the aqueous reaction HF + [SiH(OH)(BH3)(SiH3)]⁻ → [SiF(OH)(BH3)(SiH3)]⁻ + H2 (un-ionized molecules at 1 M in pure water, without explicit solvation) was studied in LC-ωPBE-D3(BJ)/SMD//B3LYP-D4 (remark: ωB97M-V favors borates' fluorination far too much, to judge by measurements; the continuum hydrates HF too weakly; continuum solvation is poor at so high a charge), where its ΔG of reaction (25 °C) equals -115.9 kJ/mol. Within ωB97M-V/C-PCM//B3LYP-D4, the aqueous reaction SiF2(OSiH3)2 + NH3 → SiF2(NH2)(OSiH3) + SiH3(OH) (undissociated molecules at 1 mol/L in pure water, no explicit solvent) (remark: checked against only a few measurements) is found to have a ΔG of reaction (25 °C) of 47.1 kJ/mol. the aqueous reaction HF + H14F2Si10 (SMILES F[Si]1(F)[SiH]2[SiH2][SiH]3[SiH2][SiH]([SiH2]2)[SiH2][SiH]1[SiH2]3) → H15F3Si10 (SMILES F[Si](F)(F)[SiH]1[SiH2][SiH]2[SiH2][SiH2][SiH2][SiH]([SiH2]2)[SiH2]1) (un-ionized molecules at 1 M in pure water, without explicit solvation) was studied in DLPNO-CCSD(T)/CBS//B3LYP-D4 plus ωB97M-V/SMD solvation (remark: checked against only a few measurements; the continuum hydrates HF too weakly), where its ΔG of reaction (25 °C) equals -105.7 kJ/mol. the aqueous reaction CH3C(O)OOH + H16GeSi9 (SMILES [SiH2]1[SiH]2[SiH2][SiH]3[SiH2][SiH]1[SiH2][GeH]([SiH2]2)[SiH2]3) → CH3COOH + H16GeOSi9 (SMILES [O]1[SiH2][SiH]2[SiH2][SiH]3[SiH2][SiH]([SiH2]2)[SiH2][GeH]1[SiH2]3) (un-ionized molecules at 1 M in pure water, without explicit solvation) was studied in ωB97M-V/SMD//B3LYP-D4 (remark: checked against only a few measurements), where its ΔG of reaction (25 °C) equals -397.7 kJ/mol and its change in electronic energy on reaction equals -402.7 kJ/mol.